## amorphous SiO2 surface bearing 4.1 OH per square nanometer, etch step (*O)SiF3 + CH2F2(g) → *OCH2F + SiF4(g) (CH2F2 breaking the last Si-O back bond; once the site has reacted with 2 HF), at the Si that starts bonded to F at 1.56, F at 1.57, F at 1.57 and O at 1.60 Å, whose 1.60 Å bond breaks, 1.45 nm² cell
r2SCAN+rVV10 results
remark: one patch of a glass that a learned potential made; one site of one small amorphous model; the surface is metastable, as it has a lower form
highest occupied level of the slab relative to the vacuum level before reaction: -8.19 eV
slab conduction band minimum (CBM) including surface states, relative to vacuum, before reaction: -1.76 eV
Δμ_⊥ per cell (initial surface → TS, outward positive): -0.21 e Å